DFT results

transition-state theory on HSE06-D3(BJ)//r2SCAN+rVV10 (no better than guessing on published processes) run on amorphous Si3N4 bearing 4.3 NH2 and 4.3 NH nm⁻² compared with amorphous SiO2 bearing 4.1 OH nm⁻², initial uptake of MoCl5 with no inhibitor, precursor at 10 Pa (remark: r2SCAN+rVV10 missed its lab check on sticking probabilities; first steps on ideal surfaces, not a film's selectivity; one patch of a glass that a learned potential made; the slab has a lower form; this approach missed its lab check on selectivity; uptake on Si3N4 may be too high; uptake on SiO2 may be too low) finished: log10 of the uptake rate ratio of Si3N4 to SiO2 at 250 °C = 0.3, log10 of the uptake rate ratio of Si3N4 to SiO2 at 400 °C = 1.1, log10 of the uptake rate ratio of Si3N4 to SiO2 at 550 °C = 1.6